With DFT-PBEsol, we obtain for CoPtNi in No. 129 a largest atomic spin magnetic moment of 0.000 Bohr magnetons.